{"compound": "Rb3CoH6", "space_group": "Fm-3m", "system": "neutral Rb interstitial, 40-atom cell, from the pure elements", "method": "HSE06", "remark": "doubtful: it includes the strain energy of another functional's geometry", "ΔE_f [eV]": 5.51}
{"compound": "Sc4NS", "space_group": "C2/m", "method": "LDA", "electronic DOS in a window of about ±0.4 eV centered on the Fermi energy [states/eV per atom]": 0.690}
{"compound": "Pd6CuBi", "space_group": "P4/mmm", "system": "Sb substituting for Bi, 1 in 4", "method": "HSE06", "electronic DOS in a window of about ±0.4 eV centered on the Fermi energy [states/eV per atom]": 0.588}
{"compound": "Sc6NbO12", "space_group": "R-3", "system": "neutral Nb-on-Sc antisite, 38-atom cell, from the pure elements", "method": "PBEsol", "ΔE_f [eV]": -2.80}
{"compound": "TlHBr2", "space_group": "I4/mcm", "system": "(100) surface, 7.3 Å film", "method": "SevenNet-0 (machine-learned potential)", "remark": "doubtful: the reference from which the result counts may be unsound", "E_surf [J m⁻²]": -0.01}
{"compound": "FeNaP (100)", "space_group": "P4/nmm", "system": "11.3 Å film", "method": "r2SCAN", "remark": "doubtful", "average nearest-neighbor distance [Å]": 2.494, "slab thickness d between the centres of the outermost atoms [Å]": 10.49, "separation of the closest pair of atoms [Å]": 2.241}
{"compound": "TiHf5N5 (100)", "space_group": "C2/m", "system": "14.1 Å film", "method": "r2SCAN", "average nearest-neighbor distance [Å]": 2.147, "slab thickness d between the centres of the outermost atoms [Å]": 12.69, "separation of the closest pair of atoms [Å]": 1.991}
{"compound": "SbAsTe3", "space_group": "C2/m", "system": "Si(Sb) defect, 1 in 6", "method": "HSE06+D3(BJ)", "remark": "doubtful: it includes the strain energy of another functional's geometry", "ΔE_sub [eV]": 0.60}
{"compound": "Pd2MnO6", "space_group": "P-31m", "system": "atomically thin sheet, 2 layers", "method": "rVV10", "electron affinity χ [eV]": 6.81}
{"compound": "Cs3As", "space_group": "P6_3cm", "system": "neutral V(Cs) defect (next to 3 As and 9 Cs), 24-atom cell", "method": "PBEsol", "electronic DOS in a window of about ±0.4 eV centered on the Fermi energy [states/eV per atom]": 0.972}
{"compound": "YIrSi3", "space_group": "I4mm", "system": "(100) surface, 6.2 Å film", "method": "HSE06", "electronic DOS in a window of about ±0.2 eV centered on the Fermi energy [states/eV per atom]": 0.263}
{"compound": "PbCO2Cl", "space_group": "C2/m", "system": "P(C) defect, 1 in 8", "method": "TM", "total spin magnetic moment of the cell [μB]": 1}
{"compound": "Sn2TaHfS8", "space_group": "C2/m", "method": "LDA", "electronic DOS in a window of about ±0.4 eV centered on the Fermi energy [states/eV per atom]": 0.227}
{"compound": "HgSb2SeSCl2", "space_group": "Cm", "method": "r2SCAN", "remark": "doubtful: the cell and its end members may not have kept one structure", "alloy formation enthalpy from the C2/m parent compounds HgSb2Se2Cl2 and HgSb2S2Cl2 [meV/atom]": 1.783}
{"compound": "PdZrHfMg (110)", "space_group": "P4mm", "system": "6.9 Å film", "method": "HISS", "computed bandgap [eV]": 0.00}
{"compound": "AuSc2Mg", "space_group": "P4/mmm", "system": "neutral V(Sc) defect, 32-atom cell", "method": "r2SCAN", "electronic DOS in a window of about ±0.4 eV centered on the Fermi energy [states/eV per atom]": 0.639}
{"compound": "InPd2Pt", "space_group": "P4/mmm", "system": "neutral V(In) defect, 32-atom cell", "method": "PBEsol+DMFT", "largest long-lived d-shell local moment in the paramagnetic state [μB]": 0.051, "instantaneous d-shell moment (maximum over sites) [μB]": 0.723}
{"compound": "Pd4Sc3Mg2 (0001)", "space_group": "P-3m1", "system": "8.7 Å film", "method": "HSE06", "WF [eV]": 2.87}
{"compound": "GaNiPt2", "space_group": "P4/mmm", "method": "r2SCAN", "electronic DOS in a window of about ±0.4 eV centered on the Fermi energy [states/eV per atom]": 0.778}
{"compound": "NbO-type WN (110)", "system": "12.5 Å film", "method": "rMS-RPBEl", "electronic DOS in a window of about ±0.2 eV centered on the Fermi energy [states/eV per atom]": 0.436}
{"compound": "LaNa3As2", "space_group": "C2/m", "method": "PET-OMAD-S (machine-learned potential)", "VRH shear modulus G [GPa]": 25.05, "E_Hill [GPa]": 61.81, "VRH Poisson's ratio": 0.234, "longitudinal wave velocity of the polycrystalline aggregate [km s⁻¹]": 4.152, "speed of sound (shear waves, polycrystal) [km s⁻¹]": 2.447, "θ_D from elastic constants [K]": 281.2}
{"compound": "Mn4Al3Zn", "space_group": "I4/mmm", "method": "r2SCAN", "calculated density [g/cm³]": 5.607, "average nearest-neighbor distance [Å]": 2.656, "length of lattice vector a [Å]": 5.442, "length of lattice vector c [Å]": 7.322, "average distance from Al to its 12 nearest neighbors [Å]": 2.677, "average distance from Zn to its 12 nearest neighbors [Å]": 2.677}
{"compound": "elpasolite CrNaK2F6", "system": "Co(Cr) defect, 1 in 4", "method": "PBEsol", "remark": "doubtful: the moment doesn't fit the electron count, so bands are partly filled on this k-mesh", "computed max. energy gap near E_F [eV]": 1.782, "computed energy gap between occupied and unoccupied states [eV]": 0.000}
{"compound": "PbSnAgYS4", "space_group": "P2/m", "method": "BEEF-vdW", "volume per atom [Å³/atom]": 24.4}
{"compound": "Pd5Pt (100)", "space_group": "C2/m", "system": "4.5 Å film", "method": "optPBE-vdW", "WF [eV]": 5.54}
{"compound": "In5Ga3Te8", "space_group": "I4/mmm", "system": "neutral Te-on-Ga antisite (site 1 of 2), 32-atom cell, from the pure elements", "method": "HSE06", "remark": "doubtful: it includes the strain energy of another functional's geometry", "ΔE_f [eV]": 0.67}
{"compound": "Bi2AuCa", "space_group": "P4/nmm", "system": "neutral O(i) defect, 32-atom cell", "method": "HSE06", "electronic DOS in a window of about ±0.4 eV centered on the Fermi energy [states/eV per atom]": 0.424}
{"compound": "IrYCa", "space_group": "F-43m", "method": "PBEsol", "volume per atom [Å³/atom]": 25.3}
{"compound": "BiMo6Se8", "space_group": "R-3", "system": "Br(Se) defect (4-fold site), 1 in 16", "method": "LDA", "remark": "doubtful: the cells may differ in a second way, such as a distortion that only some of them made, so their differences needn't come from the stated change", "electronic DOS in a window of about ±0.4 eV centered on the Fermi energy [states/eV per atom]": 0.359}
{"compound": "MoZrS2Te2", "space_group": "P3m1", "system": "In(Mo) defect, 1 in 4", "method": "r²SCAN+rVV10", "electronic DOS in a window of about ±0.4 eV centered on the Fermi energy [states/eV per atom]": 0.493}
{"compound": "InBiSe2", "space_group": "Cm", "method": "PBEsol", "length of lattice vector a [Å]": 7.174, "b [Å]": 4.143, "length of lattice vector c [Å]": 7.973, "calculated density [g/cm³]": 7.080, "average nearest-neighbor distance [Å]": 2.968, "average distance from Se to its 6 nearest neighbors [Å]": 3.059}
{"compound": "CuIr7", "space_group": "Fm-3m", "system": "Au(Cu) defect, 1 in 4", "method": "vdW-DF-cx", "electronic DOS in a window of about ±0.4 eV centered on the Fermi energy [states/eV per atom]": 1.203}